## θ-TaN in P-6m2, S migration by the vacancy mechanism, path: the lowest for long-range travel within one plane, on N's site, paired with a vacancy of N
r2SCAN results
remark: not checked against measurements
migration energy: 5.03 eV

## cubic RhAl in Pm-3m, No. 221, Nb diffusion via vacancies, substitutional on the Rh site, paired with V_Rh
optB86b-vdW on r2SCAN geometries results
remark: not checked against measurements; an upper bound; activation energies built on it missed their lab check
E_m (3D): 3.37 eV
highest transition-state energy among the impurity hops, referenced to the ground-state impurity–vacancy complex: 2.58 eV